Compound  Symmetry  Case  Method  Remark  Result
tetragonal Ta<sub>4</sub>Mo<sub>3</sub>  I4mm, #107  -  r²SCAN  -  atomic volume 17 Å³ per atom
trigonal ordered Hf<sub>0.5</sub>Zr<sub>0.5</sub>C  P-3m1, #164  -  PBEsol  -  DOS near E<sub>F</sub> (about ±0.4 eV) 0.174 states/eV per atom; relative energy vs. P63/mmc ordering 5.943 meV per atom
tetragonal Au<sub>6</sub>InSb  I4/mmm, #139  -  HSE06  -  DOS near E<sub>F</sub> (about ±0.2 eV) 0.239 states/eV per atom; C<sub>11</sub> 142.9 GPa; C<sub>12</sub> 70.81 GPa; C<sub>13</sub> 105.3 GPa; C<sub>33</sub> 201.1 GPa; C<sub>44</sub> 28.24 GPa
HfFeH  Pmma  -  HSE06  -  calculated band gap 0.0 eV
monoclinic Mg<sub>2</sub>LaNbO<sub>6</sub>  C2/m, #12  -  MACE-MPA-0 (machine-learned potential)  without LO-TO splitting  highest Γ-point phonon frequency 743 1/cm
tetragonal Co<sub>5</sub>Al<sub>4</sub>Sn  P4/mmm, #123  -  HISS  -  DOS near E<sub>F</sub> (about ±0.2 eV) 0.153 states/eV per atom
trigonal BaBe<sub>2</sub>NiB<sub>2</sub>O<sub>6</sub>F<sub>2</sub>  P-3, #147  -  DD-r²SCANH  -  maximum spin magnetic moment on a single atom 1.800 μ_B
tetragonal GdCo<sub>2</sub>Ge<sub>2</sub>  I4/mmm, #139  sheared by +3% between the [001] and [100] axes  PBEsol  -  DOS near E<sub>F</sub> (about ±0.4 eV) 0.729 states/eV per atom; ΔE vs. the undeformed cell 3.985 meV per atom; tangential stress 2.780 GPa